Relaxed structures from a DFT study of the aqueous equilibrium [Sn(NO3)(H2O)3]⁺ + NO3⁻ ⇌ [Sn(NO3)2(H2O)2] + H2O; ligand, in any protonation state: nitrate

They can include metastable forms and fragments. Learned potentials proposed many of the starting structures.

A dissolved species (4 H, 2 N, 8 O and 1 Sn atoms, singlet), relaxed in B3LYP-D4 in a continuum of water:
15
pbc="F F F"
Sn -1.042 0.404 0.209
O -0.979 -1.964 -0.77
N -0.804 -1.612 -1.973
O -0.676 -0.371 -2.194
O -0.762 -2.431 -2.882
O 1.225 -0.025 0.113
N 1.783 0.599 1.094
O 1.046 1.276 1.835
O 2.992 0.505 1.253
O -0.65 -1.24 2.133
O -0.034 2.438 -0.941
H 0.639 2.202 -1.601
H -0.704 -0.802 2.999
H -0.699 2.952 -1.43
H -1.335 -1.93 2.157

A dissolved species (6 H, 2 N, 9 O and 1 Sn atoms, singlet), relaxed in B3LYP-D4 in a continuum of water:
18
pbc="F F F"
Sn 0.219 -0.198 -1.31
O 1.533 1.973 1.468
N 2.389 1.998 0.548
O 2.254 1.24 -0.453
O 3.362 2.756 0.619
O 0.725 -2.493 -0.096
N 0.311 -2.969 0.999
O 0.439 -4.176 1.234
O -0.227 -2.21 1.844
O -0.796 1.99 -1.414
O -2.029 -1.072 -1.151
O -0.366 0.237 0.803
H -1.138 2.243 -2.288
H -1.534 2.124 -0.794
H -2.517 -1.099 -1.992
H -2.607 -0.602 -0.526
H -0.32 -0.612 1.325
H 0.302 0.872 1.186

A dissolved species (2 H, 2 N, 7 O and 1 Sn atoms, singlet), relaxed in B3LYP-D4 in a continuum of water:
12
pbc="F F F"
Sn -0.586 0.094 -1.347
O -1.528 -2.266 0.09
N -1.367 -1.528 1.071
O -0.955 -0.315 0.857
O -1.574 -1.877 2.225
O 1.517 -1.492 -0.706
N 2.151 -0.453 -0.424
O 1.518 0.665 -0.538
O 3.314 -0.457 -0.056
O -1.037 2.219 -0.464
H -0.875 2.963 -1.071
H -0.579 2.446 0.365

A dissolved species (4 H, 2 N, 8 O and 1 Sn atoms, singlet), relaxed in B3LYP-D4 in a continuum of water:
15
pbc="F F F"
Sn -1.02 0.434 0.229
O -1.049 -1.956 -0.685
N -0.908 -1.643 -1.904
O -0.753 -0.414 -2.166
O -0.923 -2.49 -2.789
O 1.234 -0.05 0.078
N 1.831 0.585 1.028
O 1.128 1.297 1.771
O 3.041 0.468 1.16
O -0.615 -1.165 2.183
O -0.011 2.419 -1.008
H 0.67 2.157 -1.65
H -0.642 -0.704 3.038
H -0.675 2.903 -1.526
H -1.308 -1.843 2.24

A dissolved species with 12 outer waters (28 H, 2 N, 20 O and 1 Sn atoms, singlet), relaxed in B3LYP-D4 in a continuum of water:
51
pbc="F F F"
Sn -1.079 0.017 -0.119
O -1.038 -2.651 -0.504
N -1.131 -2.586 -1.759
O -1.209 -1.427 -2.271
O -1.149 -3.591 -2.461
O 1.129 -0.406 -0.781
N 1.857 0.412 -0.118
O 1.281 1.276 0.567
O 3.081 0.316 -0.18
O 0.009 -0.964 1.87
O -0.679 1.893 -1.7
H 0.253 2.011 -2.047
H 0.127 -0.247 2.559
H -1.265 1.878 -2.496
H -0.612 -1.615 2.286
O -1.001 3.821 0.257
H -0.929 3.206 -0.511
H -1.646 4.491 -0.013
O -0.586 -0.402 -4.812
H -1.111 0.413 -4.653
H -0.793 -0.953 -4.031
O -1.129 -1.151 5.243
H -1.283 -1.814 4.536
H -1.997 -1.012 5.651
O -2.145 1.817 -4.022
H -2.123 2.648 -4.522
H -3.086 1.59 -3.95
O -0.003 -4.514 1.431
H -0.395 -4.139 0.619
H 0.834 -4.002 1.528
O -1.825 2.441 2.48
H -2.578 1.898 2.204
H -1.541 2.921 1.662
O 2.125 -2.718 1.59
H 1.465 -1.996 1.712
H 2.655 -2.715 2.401
O -1.517 -2.904 3.051
H -1.02 -3.603 2.55
H -2.431 -2.956 2.733
O 1.816 2.205 -2.58
H 1.957 1.482 -3.247
H 1.917 3.032 -3.074
O 2.042 0.123 -4.298
H 1.099 -0.061 -4.545
H 2.495 0.306 -5.134
O 0.066 0.895 3.772
H -0.419 0.3 4.39
H -0.62 1.477 3.365
O 4.438 1.898 1.834
H 3.958 1.397 1.146
H 3.737 2.263 2.394

A dissolved species with 12 outer waters (30 H, 2 N, 21 O and 1 Sn atoms, singlet), relaxed in B3LYP-D4 in a continuum of water:
54
pbc="F F F"
Sn 1.596 -0.084 -1.236
O 3.195 1.298 0.306
N 4.293 0.661 0.412
O 4.414 -0.423 -0.186
O 5.204 1.131 1.103
O 2.1 -2.922 -1.133
N 2.532 -3.52 -0.121
O 3.744 -3.548 0.136
O 1.714 -4.105 0.647
O 0.268 1.82 -0.707
O -0.592 -0.982 -1.594
O 0.989 -0.572 0.834
H -0.224 2.138 -1.533
H -0.427 1.515 -0.098
H -0.843 -1.025 -2.559
H -1.32 -0.472 -1.151
H 0.367 -1.345 0.898
H 1.722 -0.702 1.535
O 2.08 1.162 4.342
H 2.176 1.892 3.676
H 1.134 1.13 4.547
O 2.783 -0.895 2.651
H 2.539 -0.239 3.349
H 2.623 -1.793 3.025
O -0.959 2.585 -2.889
H -1.798 2.062 -2.975
H -1.231 3.515 -2.871
O -3.121 0.943 -3.017
H -3.182 0.64 -2.084
H -4.02 1.251 -3.283
O 2.569 3.037 2.425
H 2.896 2.449 1.711
H 1.831 3.521 1.99
O -2.738 0.178 -0.375
H -2.665 0.969 0.181
H -3.002 -0.556 0.238
O -3.242 -1.97 1.225
H -3.346 -1.749 2.163
H -2.342 -2.363 1.152
O 2.322 -3.534 3.35
H 1.505 -3.667 3.855
H 2.107 -3.84 2.442
O -0.663 -2.703 0.587
H 0.064 -3.365 0.6
H -0.712 -2.399 -0.344
O 0.633 4.222 0.81
H 0.523 3.432 0.239
H -0.25 4.384 1.177
O -1.433 -0.871 -4.137
H -1.883 -1.671 -4.45
H -2.155 -0.247 -3.878
O -5.588 1.824 -3.864
H -5.891 2.623 -3.404
H -6.298 1.178 -3.719
